DFT results

unpassivated a-InGaZnO4 surface, reaction ZrCl4 → ZrCl3* + Cl* (dissociative adsorption), simulation box cross-sectional area: 1.16 nm2 by r2SCAN+rVV10 (remark: one patch of a glass that a learned potential made; charges from the smooth valence density) → Bader charge of the reacting Ga atom at the transition state 1.86 e, Bader charge of the reacting O atom at the transition state -1.27 e, Bader charge of the reacting Zr atom at the transition state 2.50 e, Bader charge of the reacting Cl atom at the transition state -0.64 e
Ti segregated at the fcc Al Σ5 (210)[001] symmetric tilt GB, dopant on Al site, 2.8 dopant atoms/nm² by r²SCAN → shortest Ti-Al distance 2.70 Å, expansion normal to the boundary, relative to the clean one -0.05 Å
OH-terminated amorphous Al2O3 (7.2 OH/nm²), reaction O-H* + ZnEt2 → O-ZnEt* + C2H6 (first ligand exchange), slab model with a 1.11 nm² lateral cell by transition-state theory on HSE06-D3(BJ)//r2SCAN+rVV10 (remark: r2SCAN+rVV10 missed its lab check on barriers; one patch of a glass that a learned potential made) → log10 of the rate constant of crossing the barrier in s⁻¹ (from the adsorbed state, 100 °C) 7.3, log10 of the rate constant of crossing the barrier in s⁻¹ (from the adsorbed state, 200 °C) 8.3, log10 of the rate constant of crossing the barrier in s⁻¹ (from the adsorbed state, 300 °C) 9.0, log10 of the rate constant of crossing the barrier in s⁻¹ (from the adsorbed state, 400 °C) 9.5
a-Ga-Zn-O (cation ratio Ga:Zn = 1:1), Zn atom (bonded to 4 O; 3.82 Å from the defect) at an O vacancy with one H 4.0 Å away (charge -1; as H on metal; the missing O was bonded to 2 Ga and 2 Zn; the metals nearest to the vacant site are Ga at 1.3 Å, Zn at 1.8 Å, Zn at 2.1 Å, Zn at 3.2 Å and Zn at 3.4 Å) by LAK on r2SCAN geometries (remark: such values missed their lab check; a learned potential made the glass; metals trap two of the electrons; the sign means little, as η is near 1) → quadrupole coupling C_Q of ⁶⁷Zn 11.4 MHz